First-principles data

Y₃ScIn₄N₈ [Cm, No. 8], neutral Oᵢ center, relative to the pure elements, supercell of 32 atoms; DFT-r2SCAN; formation energy: 0.0 eV
SrLaPt2P2 [P63/mmc], neutral P-on-Pt antisite, 36-atom cell, from the pure elements; DFT-HSE06 (remark: doubtful: it includes the strain energy of another functional's geometry); formation energy: 1.7 eV
Pb₃CdSnS₅ [Cm, No. 8], neutral Hᵢ center, relative to the pure elements, supercell of 30 atoms; DFT-PBEsol; formation energy: 1.2 eV
LaPt3Al2 [Cmcm], neutral La interstitial, 24-atom cell, from the pure elements; DFT-r2SCAN; formation energy: 2.1 eV
V₄Cr₃Ga [P4/mmm, No. 123], neutral Va_Cr center (site 1 of 3), relative to the pure elements, supercell of 32 atoms; r2SCAN+rVV10; formation energy: 2.8 eV
CrTi₃C₂N₂ [P4mm, No. 99], neutral Va_C center (next to 1 Cr and 5 Ti), relative to the pure elements, supercell of 32 atoms; DFT-HSE06 (remark: doubtful: it includes the strain energy of another functional's geometry); formation energy: 1.2 eV
vacancy-ordered double perovskite rubidium hexachlorozirconate, neutral Va_Rb center, relative to the pure elements, supercell of 36 atoms; DFT-PBEsol; formation energy: 5.3 eV
Na4BeAlSi4O12Cl [I-4], neutral Si vacancy, 46-atom cell, from the pure elements; r2SCAN+D3(BJ) (remark: doubtful: it includes the strain energy of another functional's geometry); formation energy: 15.9 eV
NiAs-type magnesium selenide [P6₃/mmc, No. 194], neutral Seᵢ center, 36-atom cell, Se-rich growth conditions; DFT-r2SCAN; formation energy: 2.5 eV
Zr₃Ti₂Pt₃ [P6₃/mcm, No. 193], neutral Zr_Pt center, relative to the pure elements, supercell of 32 atoms; DFT-r2SCAN; formation energy: 3.5 eV
Pd₅Sn₇ [I4mm, No. 107], neutral Va_Pd center (10-fold site), 36-atom cell, Sn-rich growth conditions; MACE-MPA-0 (machine-learned potential); formation energy: 0.2 eV
Ti₅Cu₃ [P4/mmm, No. 123], neutral Va_Ti center (site 3 of 3), 32-atom cell, Cu-rich growth conditions; PET-OMat-S (machine-learned potential); formation energy: 2.5 eV